Calculated properties

- CdHgZnSe3 (space group P3m1), (11-20) surface, 4.3 Å film: PBE average nearest-neighbor distance 2.511 Å, film thickness (nucleus to nucleus) 2.731 Å, shortest interatomic distance 2.400 Å
- monoclinic HfSi$_{2}$Ti(010) surface (space group #11), d$_{slab}$ = 7.4 Å: PBEsol average nearest-neighbor distance 2.487 Å, film thickness (nucleus to nucleus) 5.729 Å, shortest interatomic distance 2.365 Å
- rhombohedral NiRu(10-10) surface (space group #166), d$_{slab}$ = 3.7 Å: PBEsol average nearest-neighbor distance 2.442 Å, film thickness (nucleus to nucleus) 2.974 Å, shortest interatomic distance 2.411 Å
- rhombohedral HgMnTe$_{2}$(11-20) surface (space group #160), d$_{slab}$ = 4.5 Å: PBEsol (remark: not the ground state) average nearest-neighbor distance 2.664 Å, film thickness (nucleus to nucleus) 2.912 Å, shortest interatomic distance 2.633 Å
- trigonal AsGa$_{2}$N(11-20) surface (space group #156), d$_{slab}$ = 3.6 Å: r2SCAN average nearest-neighbor distance 1.981 Å, film thickness (nucleus to nucleus) 2.880 Å, shortest interatomic distance 1.844 Å
- orthorhombic CoCuRu$_{2}$(110) surface (space group #47), d$_{slab}$ = 8.4 Å: PBEsol (remark: doubtful) average nearest-neighbor distance 2.469 Å, film thickness (nucleus to nucleus) 6.509 Å, shortest interatomic distance 2.422 Å
- Cr2Si2TeS5, sheet: PBE (remark: not the ground state) average nearest-neighbor distance 2.255 Å, thickness between the outermost atoms 3.457 Å, unit-cell edge length a 6.116 Å, cell parameter along the b axis 10.46 Å, mean bond length at the Te site for 3-fold coordination 2.692 Å, mean bond length at the S site for 3-fold coordination 2.365 Å
- rhombohedral magnesium germanium nitride(11-20) surface (space group #160), d$_{slab}$ = 6.4 Å: r2SCAN average nearest-neighbor distance 1.843 Å, film thickness (nucleus to nucleus) 5.229 Å, shortest interatomic distance 1.726 Å
- α-NaS (space group P-62m), (10-10) surface, 4.4 Å film: PBEsol average nearest-neighbor distance 2.419 Å, film thickness (nucleus to nucleus) 2.391 Å, shortest interatomic distance 2.141 Å
- InGaSb2 (space group P3m1), (11-20) surface, 8.9 Å film: PBEsol average nearest-neighbor distance 2.679 Å, film thickness (nucleus to nucleus) 7.521 Å, shortest interatomic distance 2.614 Å
- GaAlP2 (space group P3m1), (11-20) surface, 3.8 Å film: PBEsol average nearest-neighbor distance 2.289 Å, film thickness (nucleus to nucleus) 2.325 Å, shortest interatomic distance 2.279 Å
- rhombohedral CoIrSi$_{4}$(11-20) surface (space group #166), d$_{slab}$ = 3.9 Å: PBEsol average nearest-neighbor distance 2.275 Å, film thickness (nucleus to nucleus) 2.028 Å, shortest interatomic distance 2.221 Å
- β-NaFeO2-type magnesium silicon nitride(010) surface, d$_{slab}$ = 13.0 Å: PBE average nearest-neighbor distance 1.808 Å, film thickness (nucleus to nucleus) 11.75 Å, shortest interatomic distance 1.647 Å
- hexagonal Pt$_{2}$Si$_{3}$(0001) surface (space group #194), d$_{slab}$ = 12.1 Å: PBE average nearest-neighbor distance 2.450 Å, film thickness (nucleus to nucleus) 10.12 Å, shortest interatomic distance 2.367 Å
- TiTaC2 (space group R-3m), (10-10) surface, 5.4 Å film: PBEsol average nearest-neighbor distance 2.013 Å, film thickness (nucleus to nucleus) 4.211 Å, shortest interatomic distance 2.001 Å
- rhombohedral Al$_{4}$AsP$_{3}$(11-20) surface (space group #160), d$_{slab}$ = 5.9 Å: PBE average nearest-neighbor distance 2.368 Å, film thickness (nucleus to nucleus) 4.553 Å, shortest interatomic distance 2.332 Å
- trigonal nickel disilicide(0001) surface (space group #164), d$_{slab}$ = 15.9 Å: PBEsol average nearest-neighbor distance 2.362 Å, film thickness (nucleus to nucleus) 14.26 Å, shortest interatomic distance 2.317 Å
- LaNi2Ge2 (space group I4/mmm), (100) surface, 6.2 Å film: r2SCAN average nearest-neighbor distance 2.470 Å, film thickness (nucleus to nucleus) 4.299 Å, shortest interatomic distance 2.260 Å
- trigonal Al$_{2}$As$_{2}$GaP(11-20) surface (space group #156), d$_{slab}$ = 4.0 Å: PBEsol average nearest-neighbor distance 2.350 Å, film thickness (nucleus to nucleus) 2.547 Å, shortest interatomic distance 2.297 Å
- cubic AgAl$_{3}$(111) surface (space group #221), d$_{slab}$ = 4.7 Å: PBE average nearest-neighbor distance 2.876 Å, film thickness (nucleus to nucleus) 2.469 Å, shortest interatomic distance 2.873 Å
- rhombohedral PtRh(11-20) surface (space group #166), d$_{slab}$ = 5.5 Å: PBE average nearest-neighbor distance 2.631 Å, film thickness (nucleus to nucleus) 4.003 Å, shortest interatomic distance 2.621 Å
- Ge$_{4}$H, two-dimensional structure, Cl substituted for the outermost H atoms: PBE average nearest-neighbor distance 2.365 Å, thickness between the outermost atoms 15.11 Å, minimum distance d$_{min}$ from a substitution site to any atom in the rest of the slab 2.178 Å
- tetragonal Cu$_{2}$LaSi$_{2}$(100) surface (space group #139), d$_{slab}$ = 4.1 Å: PBEsol average nearest-neighbor distance 2.467 Å, film thickness (nucleus to nucleus) 2.115 Å, shortest interatomic distance 2.337 Å
- orthorhombic O$_{4}$RuW(010) surface (space group #65), d$_{slab}$ = 6.8 Å: PBEsol average nearest-neighbor distance 1.943 Å, film thickness (nucleus to nucleus) 6.266 Å, shortest interatomic distance 1.937 Å